First-principles data

| formula | system | method | remark | result |
|---|---|---|---|---|
| interstitial hydrogen in amorphous tin zinc oxide (Sn:Zn = 1:2) | site-averaged | HISS | a learned potential made the glass; not checked against measurements; only 6 of 18 sites gave a value; in r2SCAN it would probably ionise first at some sites | min. single-hop energy barrier for hydroxyl formation from H bound to metal, charge state -1 1.08 eV |
| interstitial H in a non-crystalline In-W-Zn mixed oxide (In:W:Zn = 3:1:2 by moles of metal) | site-averaged | DFT-r2SCAN | a learned potential made the glass; not checked against measurements | lowest single-hop oxygen-to-oxygen proton migration barrier, charge +1 0.70 eV; min. single-hop energy barrier for hydroxyl formation from H bound to metal, charge state -1 0.95 eV |